First-principles data

When oxygen vacancy with incorporated fluorine near the interface between amorphous HfO2 and the amorphous InGa3Zn2O8 beneath it (6.3 Å into the amorphous InGa3Zn2O8 from interface 1) is calculated with HSE (remark: one site in one model; a nearby site is lower; a lower state of another sort isn't counted; a lower structure may be missing; includes a wider rearrangement of the stack; not checked against measurements), the Eb (positive if bound) vs. interstitial F 5.4 Å into amorphous InGa3Zn2O8, EF at the valence band maximum of amorphous InGa3Zn2O8 is -0.12 eV and the energy to release F to an interstitial site 5.4 Å into amorphous InGa3Zn2O8, Fermi level at mid-gap of amorphous InGa3Zn2O8 is 2.74 eV.